Calculations on tetragonal Sc2RhPd in P4/mmm with r2SCAN yield a wavelength of the dip in R(λ) of 410 nm and a R_min at the reflectivity dip of 26 %. With r2SCAN, we obtain for hexagonal ScNi2Al in P6_3/mmc a wavelength of the dip in R(λ) of 410 nm and a R_min at the reflectivity dip of 38 %. With r2SCAN, we obtain for hexagonal YAuAl in P-62m a wavelength of the dip in R(λ) of 440 nm and a R_min at the reflectivity dip of 47 %. With r2SCAN, we obtain for CaGa2Al2 in I4/mmm a wavelength of the dip in R(λ) of 750 nm and a R_min at the reflectivity dip of 48 %. With r2SCAN, we obtain for Sr2Ag3ZnAl4 in P-4m2 a wavelength of the dip in R(λ) of 670 nm and a R_min at the reflectivity dip of 66 %. Calculations on Zr3NiAl2N in Fd-3m with r2SCAN yield a wavelength of the dip in R(λ) of 440 nm and a R_min at the reflectivity dip of 39 %. With r2SCAN, we obtain for hexagonal Nb2Si in P-62m a wavelength of the dip in R(λ) of 420 nm and a R_min at the reflectivity dip of 47 %. Calculations on tetragonal Mg5Ga4Al4 in I4/m with r2SCAN yield a wavelength of the dip in R(λ) of 630 nm and a R_min at the reflectivity dip of 69 %.